DFT results

PBEsol on r2SCAN+rVV10 geometries predicts that anatase TiO₂:Ca,F (1 Ca replacing Ti, 2 F replacing O, 16-formula-unit cell) (lowest-energy configuration found, relaxed to zero stress, space group P-4m2, parent anatase axes with a ≤ b) (remark: not checked against measurements) has a mean Born effective charge of Ti along a of 6.31 e, a mean Born effective charge of Ti along b of 6.31 e, a mean Born effective charge of Ti along c of 5.61 e, a mean Born effective charge of Ca along a of 2.43 e, a mean Born effective charge of Ca along b of 2.43 e and a mean Born effective charge of Ca along c of 2.69 e.
PBEsol on r2SCAN+rVV10 geometries gives TiO₂ in the anatase structure with Ti-site substitution of 1 Zr per 8 f.u. ((101)-oriented film under 0% biaxial strain, space group P-42m, axes of the ideal anatase cell) (remark: not checked against measurements) a mean Born effective charge of Ti along a of 6.49 e, a mean Born effective charge of Ti along b of 6.49 e, a mean Born effective charge of Ti along c of 5.56 e, a mean Born effective charge of Zr along a of 5.91 e, a mean Born effective charge of Zr along b of 5.91 e and a mean Born effective charge of Zr along c of 5.82 e.
PBEsol on r2SCAN+rVV10 geometries predicts that TiO₂ crystallized in the anatase phase (-2% biaxially strained (001) film, I41/amd structure, axes as in the parent anatase cell, taking a ≤ b) (remark: not checked against measurements) has a mean Born effective charge of Ti along a of 6.56 e, a mean Born effective charge of Ti along b of 6.56 e, a mean Born effective charge of Ti along c of 5.57 e, a mean Born effective charge of O along a of -3.28 e, a mean Born effective charge of O along b of -3.28 e and a mean Born effective charge of O along c of -2.78 e.
PBEsol on r2SCAN+rVV10 geometries predicts that anatase TiO2 with 2 Al for Ti and 1 Mo for Ti in 8 formula units (lowest arrangement found, stress-free, space group Cm, the ideal anatase cell's axes a ≤ b) (remark: not checked against measurements) has a mean Born effective charge of Ti along a of 6.16 e, a mean Born effective charge of Ti along b of 6.08 e, a mean Born effective charge of Ti along c of 5.32 e, a mean Born effective charge of Al along a of 3.97 e, a mean Born effective charge of Al along b of 4.08 e and a mean Born effective charge of Al along c of 3.53 e.
PBEsol on r2SCAN+rVV10 geometries gives anatase TiO₂:Sc,Ta (2 Sc and 2 Ta at Ti sites, 8-formula-unit cell) (lowest-energy configuration found, relaxed to zero stress, space group P-1, parent anatase axes with a ≤ b) (remark: not checked against measurements) a mean Born effective charge of Ti along a of 6.34 e, a mean Born effective charge of Ti along b of 6.56 e, a mean Born effective charge of Ti along c of 5.06 e, a mean Born effective charge of Sc along a of 4.59 e, a mean Born effective charge of Sc along b of 4.33 e and a mean Born effective charge of Sc along c of 4.32 e.
PBEsol on r2SCAN+rVV10 geometries predicts that anatase TiO2 with 1 Pb for Ti and 1 O vacancy in 12 formula units (lowest arrangement found, stress-free, space group P1, the ideal anatase cell's axes a ≤ b) (remark: not checked against measurements; the anatase cell is partly reconstructed) has a mean Born effective charge of Ti along a of 5.92 e, a mean Born effective charge of Ti along b of 6.32 e, a mean Born effective charge of Ti along c of 5.40 e, a mean Born effective charge of Pb along a of 2.66 e, a mean Born effective charge of Pb along b of 3.26 e and a mean Born effective charge of Pb along c of 3.62 e.
PBEsol on r2SCAN+rVV10 geometries predicts that a (100)-oriented TiO₂/SnO₂ superlattice in the rutile structure (cation planes per layer: 2/2, stress: zero, SG Pc, axes: ideal rutile) (remark: not checked against measurements) has a mean Born effective charge of Ti along a of 4.77 e, a mean Born effective charge of Ti along b of 5.74 e, a mean Born effective charge of Ti along c of 6.81 e, a mean Born effective charge of Sn along a of 5.08 e, a mean Born effective charge of Sn along b of 4.50 e and a mean Born effective charge of Sn along c of 4.40 e.
PBEsol on r2SCAN+rVV10 geometries gives anatase TiO2 ((001) film clamped to the lattice of LaNiO3, space group I41/amd, the ideal anatase cell's axes a ≤ b) (remark: not checked against measurements) a mean Born effective charge of Ti along a of 6.54 e, a mean Born effective charge of Ti along b of 6.54 e, a mean Born effective charge of Ti along c of 5.80 e, a mean Born effective charge of O along a of -3.27 e, a mean Born effective charge of O along b of -3.27 e and a mean Born effective charge of O along c of -2.90 e.
PBEsol on r2SCAN+rVV10 geometries predicts that rutile TiO2 with 1 Ga for Ti and 1 interstitial H in 16 formula units (lowest arrangement found, stress-free, space group P1, the ideal rutile cell's axes a ≤ b) (remark: not checked against measurements; the rutile cell can't hold a distortion that may lower it) has a mean Born effective charge of Ti along a of 5.94 e, a mean Born effective charge of Ti along b of 6.06 e, a mean Born effective charge of Ti along c of 7.38 e, a mean Born effective charge of Ga along a of 3.98 e, a mean Born effective charge of Ga along b of 3.91 e and a mean Born effective charge of Ga along c of 4.07 e.
PBEsol on r2SCAN+rVV10 geometries predicts that anatase TiO2 with 1 Sn for Ti in 8 formula units (stress-free, space group P-42m, the ideal anatase cell's axes a ≤ b) (remark: not checked against measurements) has a mean Born effective charge of Ti along a of 6.35 e, a mean Born effective charge of Ti along b of 6.35 e, a mean Born effective charge of Ti along c of 5.52 e, a mean Born effective charge of Sn along a of 4.75 e, a mean Born effective charge of Sn along b of 4.75 e and a mean Born effective charge of Sn along c of 4.82 e.
PBEsol on r2SCAN+rVV10 geometries gives perovskite SrTiO3 with 1 Ba for Sr in 4 formula units ((001) film clamped to the lattice of SrRuO3, space group Pm, pseudocubic axes a ≤ b) (remark: not checked against measurements; for one orientation of the dopants) a mean Born effective charge of Ti along a of 7.17 e, a mean Born effective charge of Ti along b of 7.17 e, a mean Born effective charge of Ti along c of 6.67 e, a mean Born effective charge of O along a of -3.26 e, a mean Born effective charge of O along b of -3.26 e and a mean Born effective charge of O along c of -3.10 e.
PBEsol on r2SCAN+rVV10 geometries gives anatase TiO₂ co-doped with 2 Al substituting for Ti and 2 interstitial Li per 8 formula units (lowest-energy configuration found, relaxed to zero stress, space group P-4m2, parent anatase axes with a ≤ b) (remark: not checked against measurements) a mean Born effective charge of Ti along a of 6.64 e, a mean Born effective charge of Ti along b of 6.64 e, a mean Born effective charge of Ti along c of 4.95 e, a mean Born effective charge of Al along a of 2.80 e, a mean Born effective charge of Al along b of 2.80 e and a mean Born effective charge of Al along c of 3.76 e.
PBEsol on r2SCAN+rVV10 geometries gives perovskite-type SrTiO₃ in which magnesium replaces 1 of the strontium atoms in 8 formula units (stress-free, space group Amm2, pseudocubic axes a ≤ b ≤ c) (remark: not checked against measurements) a mean Born effective charge of Ti along a of 6.96 e, a mean Born effective charge of Ti along b of 6.21 e, a mean Born effective charge of Ti along c of 6.21 e, a mean Born effective charge of O along a of -3.13 e, a mean Born effective charge of O along b of -2.92 e and a mean Born effective charge of O along c of -2.92 e.
PBEsol on r2SCAN+rVV10 geometries gives rutile TiO2 with 1 Si for Ti in 8 formula units ((001) film at -2% biaxial strain, space group C2/m, the ideal rutile cell's axes a ≤ b) (remark: not checked against measurements) a mean Born effective charge of Ti along a of 6.15 e, a mean Born effective charge of Ti along b of 6.15 e, a mean Born effective charge of Ti along c of 7.17 e, a mean Born effective charge of Si along a of 4.75 e, a mean Born effective charge of Si along b of 4.75 e and a mean Born effective charge of Si along c of 5.25 e.
PBEsol on r2SCAN+rVV10 geometries gives anatase TiO₂ co-doped with 1 Sr substituting for Ti and 2 interstitial H per 8 formula units (most stable arrangement identified, P2 cell fully relaxed at 0 GPa, ideal anatase axis convention with a ≤ b) (remark: not checked against measurements) a mean Born effective charge of Ti along a of 6.03 e, a mean Born effective charge of Ti along b of 6.03 e, a mean Born effective charge of Ti along c of 5.45 e, a mean Born effective charge of Sr along a of 2.48 e, a mean Born effective charge of Sr along b of 2.48 e and a mean Born effective charge of Sr along c of 2.82 e.
PBEsol on r2SCAN+rVV10 geometries predicts that a rutile TiO₂ supercell (16 formula units) with 1 Sc and 1 Ta substituting for Ti atoms (lowest arrangement found, stress-free, space group Fmm2, the ideal rutile cell's axes a ≤ b) (remark: not checked against measurements; its symmetry isn't settled) has a mean Born effective charge of Ti along a of 6.18 e, a mean Born effective charge of Ti along b of 6.18 e, a mean Born effective charge of Ti along c of 7.51 e, a mean Born effective charge of Ta along a of 7.67 e, a mean Born effective charge of Ta along b of 7.67 e and a mean Born effective charge of Ta along c of 8.12 e.
PBEsol on r2SCAN+rVV10 geometries predicts that TiO₂ in the rutile structure with Nd on 1 of the Ti sites and F on 1 of the O sites in 8 formula units (lowest-energy config. found, stress = 0, SG P1, ideal rutile axes, a ≤ b) (remark: not checked against measurements; the rutile cell is partly reconstructed) has a mean Born effective charge of Ti along a of 5.23 e, a mean Born effective charge of Ti along b of 5.23 e, a mean Born effective charge of Ti along c of 6.31 e, a mean Born effective charge of Nd along a of 4.25 e, a mean Born effective charge of Nd along b of 3.95 e and a mean Born effective charge of Nd along c of 4.83 e.
PBEsol on r2SCAN+rVV10 geometries predicts that rutile TiO₂ with 1 Ti replaced by Ge in a supercell of 8 formula units ((101) thin film with in-plane lattice fixed to that of IrO₂, P-1 structure, axes as in undistorted rutile) (remark: not checked against measurements) has a mean Born effective charge of Ti along a of 6.24 e, a mean Born effective charge of Ti along b of 5.97 e, a mean Born effective charge of Ti along c of 7.36 e, a mean Born effective charge of Ge along a of 4.94 e, a mean Born effective charge of Ge along b of 4.79 e and a mean Born effective charge of Ge along c of 5.39 e.
PBEsol on r2SCAN+rVV10 geometries predicts that a rutile TiO₂ supercell (8 formula units) with 1 Al and 1 Ta substituting for Ti atoms (lowest-energy site configuration examined, film of (110) orientation biaxially strained to +2%, P1 space group, axes as in ideal rutile with b ≥ a) (remark: not checked against measurements; for one orientation of the dopants) has a mean Born effective charge of Ti along a of 5.84 e, a mean Born effective charge of Ti along b of 5.83 e, a mean Born effective charge of Ti along c of 6.86 e, a mean Born effective charge of Al along a of 3.61 e, a mean Born effective charge of Al along b of 3.58 e and a mean Born effective charge of Al along c of 4.24 e.
PBEsol on r2SCAN+rVV10 geometries gives a (101)-oriented TiO₂/GeO₂ superlattice in the rutile structure (1 + 1 cation layers per period, relaxed at zero stress, P21/c, referred to the ideal rutile unit cell axes) (remark: not checked against measurements) a mean Born effective charge of Ti along a of 6.18 e, a mean Born effective charge of Ti along b of 6.23 e, a mean Born effective charge of Ti along c of 6.53 e, a mean Born effective charge of Ge along a of 4.28 e, a mean Born effective charge of Ge along b of 4.25 e and a mean Born effective charge of Ge along c of 5.38 e.
PBEsol on r2SCAN+rVV10 geometries gives rutile-type TiO₂ ((110) film strained 50% of the way to the lattice of MoO2, space group Imma, the ideal rutile cell's axes a ≤ b) (remark: not checked against measurements) a mean Born effective charge of Ti along a of 5.80 e, a mean Born effective charge of Ti along b of 5.80 e, a mean Born effective charge of Ti along c of 7.53 e, a mean Born effective charge of O along a of -2.90 e, a mean Born effective charge of O along b of -2.90 e and a mean Born effective charge of O along c of -3.77 e.
PBEsol on r2SCAN+rVV10 geometries gives layered perovskite Sr₃Ti₂O₇ (Ruddlesden-Popper type) with Ba occupying 2 of the Sr sites in every 2 formula units (lowest arrangement found, stress-free, space group I4/mmm, the ideal Ruddlesden-Popper cell's axes a ≤ b) (remark: not checked against measurements) a mean Born effective charge of Ti along a of 7.05 e, a mean Born effective charge of Ti along b of 7.05 e, a mean Born effective charge of Ti along c of 5.72 e, a mean Born effective charge of O along a of -3.09 e, a mean Born effective charge of O along b of -3.09 e and a mean Born effective charge of O along c of -2.81 e.
PBEsol on r2SCAN+rVV10 geometries predicts that a rutile TiO₂ supercell (8 formula units) containing 1 oxygen vacancy and 2 Dy substituting for Ti (Imm2 symmetry, lowest in energy of the configurations tested, relaxed at zero stress, axes as in ideal rutile (a ≤ b)) (remark: not checked against measurements) has a mean Born effective charge of Ti along a of 5.17 e, a mean Born effective charge of Ti along b of 5.17 e, a mean Born effective charge of Ti along c of 5.91 e, a mean Born effective charge of Dy along a of 4.10 e, a mean Born effective charge of Dy along b of 4.10 e and a mean Born effective charge of Dy along c of 4.83 e.
PBEsol on r2SCAN+rVV10 geometries gives rutile-type TiO₂ ((110) film strained 50% of the way to the lattice of IrO2, space group Cmm2, the ideal rutile cell's axes a ≤ b) (remark: not checked against measurements) a mean Born effective charge of Ti along a of 6.37 e, a mean Born effective charge of Ti along b of 6.37 e, a mean Born effective charge of Ti along c of 7.11 e, a mean Born effective charge of O along a of -3.19 e, a mean Born effective charge of O along b of -3.19 e and a mean Born effective charge of O along c of -3.55 e.